First-principles data

| Compound | Case | Theory | Remark | C_Q (e²qQ/h) of ¹⁷O [MHz] |
|---|---|---|---|---|
| amorphous InGaZnO4 | O atom (bonded to 2 In and 1 Ga; 3.03 Å from the defect) at interstitial H (charge -1; as H on metal; nearest metals Zn at 1.6 Å, Zn at 1.7 Å, Ga at 2.5 Å, Ga at 2.8 Å and In at 3.5 Å) | LAK on r2SCAN geometries | such values missed their lab check; a learned potential made the glass; usually not the lowest form at this charge; includes a lasting rearrangement of the glass | 5.07 |